Computed values

With HSE06+D3, we obtain for C₈H₁₆N₂O₈S₂ (P-1) (at 6 GPa) a calculated E_gap of 4.29 eV.
Calculations on Pd₁₀CdGaAs₂ (Pmmm) (under biaxial strain of -1% in the (100) plane) with DFT (PBEsol) yield an average volume per atom of 15.3 Å^3/atom.
With HSE06 hybrid DFT, we obtain for yttrium sesquisulfide (Y₂S₃) (P2₁/m) (lattice parameters set to Bi₂S₃ values) a calculated E_gap of 2.92 eV. In experiments on unstrained Y2S3 (monoclinic, P21/m), the band gap is 2.58 eV.
Calculations on Nb₃Ir (Pm-3n) (+2.4% equibiaxial strain in (111), other strain components zero) with DFT-LDA yield a DOS near E_F (about ±0.2 eV) of 0.708 states/eV per atom.